First-principles data

Compound	System	Functional	Remark	Result
gas-phase dissociative electron attachment e⁻ + Mo(CO)5(PMe3) → Mo(CO)5⁻ + PMe3	-	r²SCAN-D4//ωB97X-D3(BJ)	not checked against measurements	reaction threshold energy from thermochemistry at 0 K -0.16 eV
amorphous carbon-doped silicon oxide (SiCOH) with a methyl/Si molar ratio of unity (represented by Si22C22O33H66)	one H2O molecule	transition-state theory on r²SCAN+rVV10	not checked against measurements; the glass is a bond-switching model; may hold only below about 10^4 Pa; uncertain by an order of magnitude or more; a real film may be far more permeable; in some cells a lower path may be missing	median log10 gas permeability over 5 cells (mol·m⁻¹·s⁻¹·Pa⁻¹, dilute limit, 25 °C) -13.4
V_O defect in a stack of a-HfO2 sandwiched between Pt(111) electrodes	2.1 Å from the electrode's outer plane at interface 1, at a site bonded to 2 Hf + 1 Pt, 9.9×10¹³ per cm²	PBEsol	one site in one model; includes a wider rearrangement of the stack; only its sign was checked against measurements	shift in electron barrier height (positive if the EWF increases) -0.25 eV
elementary step MoO2F2* + * → MoOF2* + O* on Mo(110)	-	r²SCAN+rVV10//rev-vdW-DF2	this method puts whole depositions too far uphill	reaction energy with each species adsorbed separately -0.44 eV
baddeleyite (ZrO2)	Na_i migration, path: the lowest for long-range travel within one plane, charge +1	PBEsol	not checked against measurements	migration barrier Em 2.32 eV
amorphous InGaZnO4 (cooled at 270 K/ps)	In atom (neighbours O at 2.07, 2.07, 2.07, 2.18 and 2.25 Å; nearest metal Ga at 2.96 Å; 6.23 Å from the defect) at an O vacancy holding one H (charge 0; as H on metal; the missing O was bonded to 2 In and 2 Zn; nearest metals Zn at 1.7 Å, Zn at 1.7 Å, In at 2.7 Å, Ga at 3.0 Å and In at 3.2 Å)	HSE06 on r²SCAN geometries	not checked against measurements; a learned potential made the glass; the structure isn't a minimum in HSE06; it may ionize in a larger cell; this method's Ga and In couplings were 30 to 70% too small in two measured radicals; the isotropic part lacks core polarization; this form is never the stable one in HSE06	A_iso(¹¹⁵In) 70.2 MHz; principal hyperfine parameter Aii of ¹¹⁵In (smallest in magnitude) 67.8 MHz; principal value of A(¹¹⁵In) with the second-largest magnitude 68.3 MHz; largest-magnitude eigenvalue of the In-115 hyperfine matrix 74.6 MHz
the reaction cyclo[CCCHCHCHCHCHCH]* → CHCHCHCHCCCHCH* on Si-terminated IrSi(011) (axes b < a < c)	-	harmonic transition-state theory on rev-vdW-DF2	this method missed its lab check on barriers	log10(k1/s⁻¹), forward step, T = 200 °C -0.6; log10(k1/s⁻¹), forward step, T = 300 °C 2.0; log10(k1/s⁻¹), forward step, T = 400 °C 3.7; log₁₀ of the backward rate constant kb (s⁻¹) at 300 °C -2.4
gaseous SiMe3(nPr)	name: trimethyl(propyl)silane	ωB97M-V//ωB97X-D3(BJ)	-	energy of the relaxed cation relative to the cation at the neutral geometry -0.99 eV